Simulation summary

At the MVS level, PbHg<sub>3</sub>STe<sub>3</sub> [#160] shows a reciprocal of the direction-averaged inverse hole effective mass of 0.345 m₀.
At the LAK level, Li2C2N2TeSe [P3m1] (remark: doubtful: it includes the strain energy of another functional's geometry) shows an E<sub>f</sub> of -0.26 eV atom⁻¹.
At the r²SCAN+rVV10 level, ScGeSbSe<sub>4</sub> [#160] shows a unit-cell parameter a of 3.901 Å, a unit cell dimension c of 39.98 Å, a calculated density of 5.250 g cm⁻³, a ⟨d<sub>NN</sub>⟩ of 2.687 Å, a distance from antimony to the closest atom in its first coordination shell of 2.741 Å and a maximum first-shell bond length around antimony of 3.064 Å.
According to GGA-PBEsol, Rh<sub>3</sub>Cd<sub>2</sub>In [#123] has an E<sub>f</sub> of -0.22 eV atom⁻¹.